formula  symmetry  method  result
manganese thiocyanate  C2/m  r²SCAN+rVV10  monolayer thickness excluding van der Waals radii 3.38 Å; layer-to-layer distance in the crystal 5.95 Å; nearest atom-pair distance across the interlayer gap 3.58 Å
LaC  C2/m  r²SCAN+rVV10  monolayer thickness excluding van der Waals radii 2.79 Å; relaxation strain of the exfoliated layer 0.0 %; layer-to-layer distance in the crystal 6.71 Å; nearest atom-pair distance across the interlayer gap 4.17 Å
C7H14AgF3O3S4Si  P21  r²SCAN+rVV10  monolayer thickness excluding van der Waals radii 14.52 Å; layer-to-layer distance in the crystal 13.31 Å; nearest atom-pair distance across the interlayer gap 2.17 Å
ScSe2  P-1  r²SCAN+rVV10  monolayer thickness excluding van der Waals radii 3.26 Å; layer-to-layer distance in the crystal 5.56 Å; nearest atom-pair distance across the interlayer gap 3.16 Å
La6CN2  C2/m  r²SCAN+rVV10  monolayer thickness excluding van der Waals radii 2.89 Å; layer-to-layer distance in the crystal 6.67 Å; nearest atom-pair distance across the interlayer gap 4.08 Å
La4Ir2Se  R-3m  r²SCAN+rVV10  monolayer thickness excluding van der Waals radii 10.19 Å; relaxation strain of the exfoliated layer 0.0 %; layer-to-layer distance in the crystal 13.66 Å; nearest atom-pair distance across the interlayer gap 4.22 Å
CaBiS2F  P4/nmm  r²SCAN+rVV10  monolayer thickness excluding van der Waals radii 10.66 Å; relaxation strain of the exfoliated layer -0.2 %; layer-to-layer distance in the crystal 13.74 Å; nearest atom-pair distance across the interlayer gap 3.39 Å
Sr2PdAl  R3m  r²SCAN+rVV10  monolayer thickness excluding van der Waals radii 4.08 Å; relaxation strain of the exfoliated layer 1.7 %; layer-to-layer distance in the crystal 8.15 Å; nearest atom-pair distance across the interlayer gap 4.56 Å
ZrTaTe4  C2/m  r²SCAN+rVV10  monolayer thickness excluding van der Waals radii 3.61 Å; relaxation strain of the exfoliated layer 0.0 %; layer-to-layer distance in the crystal 6.81 Å; nearest atom-pair distance across the interlayer gap 3.87 Å
Sr(H2PO2)2  C2/c  r²SCAN+rVV10  monolayer thickness excluding van der Waals radii 6.08 Å; layer-to-layer distance in the crystal 7.61 Å; nearest atom-pair distance across the interlayer gap 2.23 Å
Ba(O2)F3  P-1  r²SCAN+rVV10  monolayer thickness excluding van der Waals radii 6.62 Å; layer-to-layer distance in the crystal 7.63 Å; nearest atom-pair distance across the interlayer gap 2.86 Å
Pb2CdO2I2  C2/m  r²SCAN+rVV10  monolayer thickness excluding van der Waals radii 4.50 Å; layer-to-layer distance in the crystal 7.06 Å; nearest atom-pair distance across the interlayer gap 3.91 Å
Ca2O(OH)2  P-3m1  r²SCAN+rVV10  monolayer thickness excluding van der Waals radii 6.98 Å; relaxation strain of the exfoliated layer 0.4 %; layer-to-layer distance in the crystal 7.88 Å; nearest atom-pair distance across the interlayer gap 2.18 Å
GaS  R-3m  r²SCAN+rVV10  monolayer thickness excluding van der Waals radii 4.57 Å; relaxation strain of the exfoliated layer 0.0 %; layer-to-layer distance in the crystal 7.75 Å; nearest atom-pair distance across the interlayer gap 3.80 Å
Fe2Ga2S5  P-3m1  r²SCAN+rVV10  monolayer thickness excluding van der Waals radii 11.77 Å; relaxation strain of the exfoliated layer 0.0 %; layer-to-layer distance in the crystal 14.94 Å; nearest atom-pair distance across the interlayer gap 3.80 Å
indium selenochloride  P21/c  r²SCAN+rVV10  monolayer thickness excluding van der Waals radii 3.09 Å; layer-to-layer distance in the crystal 6.14 Å; nearest atom-pair distance across the interlayer gap 3.71 Å
Cu2TcCl6  R-3  r²SCAN+rVV10  monolayer thickness excluding van der Waals radii 2.80 Å; layer-to-layer distance in the crystal 5.74 Å; nearest atom-pair distance across the interlayer gap 3.55 Å
Ba8Pd3Cu  R-3m  r²SCAN+rVV10  monolayer thickness excluding van der Waals radii 3.35 Å; relaxation strain of the exfoliated layer 0.2 %; layer-to-layer distance in the crystal 7.26 Å; nearest atom-pair distance across the interlayer gap 4.63 Å
FeTe  Cmme  r²SCAN+rVV10  monolayer thickness excluding van der Waals radii 3.33 Å; relaxation strain of the exfoliated layer 0.0 %; layer-to-layer distance in the crystal 6.22 Å; nearest atom-pair distance across the interlayer gap 3.99 Å
PaOICl  R3m  r²SCAN+rVV10  monolayer thickness excluding van der Waals radii 4.34 Å; relaxation strain of the exfoliated layer 0.0 %; layer-to-layer distance in the crystal 7.53 Å; nearest atom-pair distance across the interlayer gap 3.89 Å
Ca4NS  P2/m  r²SCAN+rVV10  monolayer thickness excluding van der Waals radii 2.98 Å; layer-to-layer distance in the crystal 6.39 Å; nearest atom-pair distance across the interlayer gap 4.08 Å
BaNi  R-3m  r²SCAN+rVV10  monolayer thickness excluding van der Waals radii 4.10 Å; relaxation strain of the exfoliated layer 0.0 %; layer-to-layer distance in the crystal 8.43 Å; nearest atom-pair distance across the interlayer gap 4.93 Å
InBrF  C2/m  r²SCAN+rVV10  monolayer thickness excluding van der Waals radii 5.22 Å; layer-to-layer distance in the crystal 7.72 Å; nearest atom-pair distance across the interlayer gap 3.86 Å
Sb2AsP  Cm  r²SCAN+rVV10  monolayer thickness excluding van der Waals radii 2.72 Å; layer-to-layer distance in the crystal 5.81 Å; nearest atom-pair distance across the interlayer gap 3.79 Å